DFT results

SevenNet-l3i5 (machine-learned potential) run on LaFe2CoC (space group P4/mmm) finished: shear modulus (Hill average) = 36.44 GPa, Young's modulus (Hill average) = 102.9 GPa, elastic constant C11 = 351.4 GPa, elastic constant C12 = 139.1 GPa, elastic constant C13 = 132.4 GPa, elastic constant C33 = 266.4 GPa
DFT (PBEsol) run on ilmenite magnesium metastannate finished: shear modulus (Hill average) = 78.69 GPa, Young's modulus (Hill average) = 201.4 GPa, elastic constant C11 = 288.9 GPa, elastic constant C12 = 124.2 GPa, elastic constant C13 = 83.66 GPa
WC run on Li2ZrF6 (space group P-31m) finished: shear modulus (Hill average) = 38.66 GPa, Young's modulus (Hill average) = 95.42 GPa, elastic constant C11 = 100.8 GPa, elastic constant C12 = 28.84 GPa, elastic constant C13 = 42.81 GPa
PET-OMat-S (machine-learned potential) run on Co3Fe2Ga (space group Cmmm, no. 65) finished: shear modulus (Hill average) = 83.31 GPa, Young's modulus (Hill average) = 215.9 GPa, Poisson's ratio (Hill average) = 0.296, longitudinal speed of sound in a polycrystal = 5.816 km/s, transverse speed of sound in a polycrystal = 3.132 km/s, elastic Debye temperature = 458.9 K
DFT (PBEsol) run on AgScSrTe3 (space group P2_1/m, no. 11) finished: shear modulus (Hill average) = 17.58 GPa, Young's modulus (Hill average) = 45.93 GPa, Poisson's ratio (Hill average) = 0.307, longitudinal speed of sound in a polycrystal = 3.220 km/s, transverse speed of sound in a polycrystal = 1.700 km/s
PET-OMat-S (machine-learned potential) run on HfTi3WC5 (space group R3m) finished: shear modulus (Hill average) = 179.3 GPa, Young's modulus (Hill average) = 438.7 GPa, elastic constant C11 = 501.1 GPa, elastic constant C12 = 143.9 GPa, elastic constant C13 = 153.5 GPa, elastic constant C33 = 471.5 GPa
PET-OMat-S (machine-learned potential) run on Al2Fe3Sn (space group P-3m1, no. 164) finished: shear modulus (Hill average) = 79.66 GPa, Young's modulus (Hill average) = 204.0 GPa, elastic constant C11 = 275.8 GPa, elastic constant C12 = 102.9 GPa, elastic constant C13 = 89.59 GPa, elastic constant C33 = 278.4 GPa
MACE-MPA-0 (machine-learned potential) run on Li2Rh3 (space group R-3m, no. 166) finished: shear modulus (Hill average) = 22.42 GPa, Young's modulus (Hill average) = 62.28 GPa, elastic constant C11 = 212.1 GPa, elastic constant C12 = 75.99 GPa, elastic constant C13 = 35.13 GPa, elastic constant C33 = 148.5 GPa
MACE-MPA-0 (machine-learned potential) run on TiTaNb (space group P3m1) finished: shear modulus (Hill average) = 29.91 GPa, Young's modulus (Hill average) = 84.02 GPa, elastic constant C11 = 189.1 GPa, elastic constant C12 = 133.6 GPa, elastic constant C13 = 120.8 GPa, elastic constant C33 = 191.2 GPa
PET-OMat-S (machine-learned potential) run on As5BGaIn3 (space group R3m, no. 160) finished: shear modulus (Hill average) = 25.67 GPa, Young's modulus (Hill average) = 66.93 GPa, elastic constant C11 = 84.16 GPa, elastic constant C12 = 42.32 GPa, elastic constant C13 = 35.10 GPa, elastic constant C33 = 122.2 GPa
PET-MAD-S 1.6 (machine-learned potential) run on CsMgZn3As3 (space group Pmm2) finished: shear modulus (Hill average) = 22.78 GPa, Young's modulus (Hill average) = 56.26 GPa, Poisson's ratio (Hill average) = 0.235, longitudinal speed of sound in a polycrystal = 3.625 km/s, transverse speed of sound in a polycrystal = 2.134 km/s, elastic Debye temperature = 244.1 K
PET-OMat-S (machine-learned potential) run on Co3Ga (space group Cmcm, no. 63) finished: shear modulus (Hill average) = 64.94 GPa, Young's modulus (Hill average) = 173.4 GPa, Poisson's ratio (Hill average) = 0.335, longitudinal speed of sound in a polycrystal = 5.423 km/s, transverse speed of sound in a polycrystal = 2.701 km/s, elastic Debye temperature = 399.8 K
PET-OMat-S (machine-learned potential) run on LaNiRhSn2 (space group P4/nmm) finished: shear modulus (Hill average) = 35.64 GPa, Young's modulus (Hill average) = 95.35 GPa, elastic constant C11 = 144.4 GPa, elastic constant C12 = 63.42 GPa, elastic constant C13 = 83.59 GPa, elastic constant C33 = 132.1 GPa
PET-MAD-S 1.6 (machine-learned potential) run on CsGeH (space group P2_1/m, no. 11) finished: shear modulus (Hill average) = 8.69 GPa, Young's modulus (Hill average) = 21.39 GPa, Poisson's ratio (Hill average) = 0.231, longitudinal speed of sound in a polycrystal = 2.469 km/s, transverse speed of sound in a polycrystal = 1.461 km/s, elastic Debye temperature = 158.5 K
MACE-MPA-0 (machine-learned potential) run on antifluorite dilithium selenide finished: shear modulus (Hill average) = 27.06 GPa, Young's modulus (Hill average) = 64.87 GPa, elastic constant C11 = 67.35 GPa, elastic constant C12 = 20.15 GPa, elastic constant C44 = 29.65 GPa, Poisson's ratio (Hill average) = 0.199
PET-OMAD-S (machine-learned potential) run on BeMg4Se5 (space group I-4) finished: shear modulus (Hill average) = 18.32 GPa, Young's modulus (Hill average) = 49.00 GPa, elastic constant C11 = 70.12 GPa, elastic constant C12 = 37.47 GPa, elastic constant C13 = 42.82 GPa, elastic constant C33 = 66.75 GPa